Calculated properties

| formula | space group | system | theory | remark | result |
|---|---|---|---|---|---|
| trigonal Ta2TiSi2C5 | P3m1 | under biaxial strain of -1.5% in the (11-20) plane | PET-OMAD-S (machine-learned potential) | without LO-TO splitting | top optical phonon 813 cm-1 |
| tetragonal intermetallic Nb2VRh | P4/mmm | - | PET-OMat-S (machine-learned potential) | - | elastic constant C44 61.17 GPa; Poisson's ratio (Hill average) 0.368; longitudinal speed of sound in a polycrystal 5.584 km/s; transverse speed of sound in a polycrystal 2.554 km/s; elastic Debye temperature 339.9 K |
| BaSrZnTeO6 | Cm | - | DFT-PBEsol | - | static permittivity 25.2 |
| triclinic BaSrAgAuO4 | P-1 | - | AM05 | - | energy of mixing from Sr2AgAuO4 and Ba2AgAuO4 in the C2/m structure 2.534 meV/atom |